DFT results

the CsCl-type MnV(110) surface (6.0 Å slab) was studied in DFT (LDA) (remark: doubtful), where its density of electronic states g(E) within roughly 0.2 eV on either side of the Fermi level equals 1.179 states/eV per atom.
Within DFT-PBE, P on the C site (PC) (next to 2 Hf and 4 Ta) in cubic Ta3HfC4 (space group Pm-3m) (substitution level 1/16) (remark: doubtful) is found to have a ΔE_sub of 1.7 eV.
the tetragonal ZrFe2Si2(100) surface (space group I4/mmm) (7.6 Å slab) was studied in DFT-PBEsol (remark: doubtful), where its E_surf equals 2.9 J/m2.
Al substituting for Si (site 1 of 2) in ScSi2TaO8 (space group I-4m2) (25% Al) was studied in DFT-PBE, where its unit cell dimension a equals 6.568 angstrom, its cell length c equals 6.036 angstrom, its average distance from the dopant site to its 4 nearest neighbors equals 1.751 angstrom and its ΔV_atom/V_atom equals 1.891 %.
Mg substituting for Ti (site 3 of 3) in Ti3Co4Al5 (space group Pm) (1 in 6) was studied in PET-OMat-S (machine-learned potential), where its ΔE_sub equals 1.1 eV.
orthorhombic Pd2SrGe2 (space group Fmmm) was studied in DFT (r2SCAN), where its average volume per atom equals 20 Å³/atom.
A 2D slab of GeSb2STe3 was studied in revTPSS (remark: doubtful), where its electron affinity χ equals 4.2 eV.
Within DFT-PBEsol, monoclinic Ba2SbVO6 (space group Pm) is found to have a mean interatomic distance between barium and its 7 nearest neighbouring atoms of 2.721 angstrom.
The (010) surface of InGa5As6 (space group Cm) (12.2 Å film) was studied in PBE0@PBE, where its theoretical bandgap energy equals 2.1 eV.
Within DFT-PBEsol, a neutral S vacancy (site 1 of 2) in Pb3Sn3S3Te2Se (space group Cm) (36-atom cell) is found to have an average nearest-neighbor outward relaxation at the defect site of -0.094 angstrom and a maximum host-atom displacement Δr_max of 0.218 angstrom.
The (001) surface of MgZr2O5 (space group Cmcm) (5.2 Å film) was studied in DFT-PBEsol, where its ionisation energy equals 5.5 eV.
A neutral In vacancy in InGaN2 (space group P-4m2) (32-atom cell) was studied in DFT-PBE, where its M_tot per cell equals 3 Bohr magnetons and its maximum spin magnetic moment on a single atom equals 0.478 Bohr magnetons.
A neutral missing Zr atom (VZr) in tetragonal ZrSiO (space group P4/nmm) (24-site supercell, all Δμ = 0 relative to the elemental phases) was studied in DFT (r2SCAN), where its energy of formation equals 3.1 eV.
Within DFT-PBEsol, the rhombohedral ZnPd(11-20) surface (space group R-3m) (4.2 Å slab) (remark: doubtful: it includes the strain energy of another functional's geometry) is found to have an E_surf of 1.5 J/m2.
Within DFT-PBE, a neutral missing O atom (VO) (site 1 of 2) in tetragonal W2CaBaO8 (space group I-4) (24-site supercell, all Δμ = 0 relative to the elemental phases) is found to have an energy of formation of 5.4 eV.
Within DFT-PBEsol, a neutral O vacancy (site 1 of 2) in Na2BiNbO6 (space group R3) (30-atom cell, from the pure elements) is found to have an energy of formation of 0.9 eV.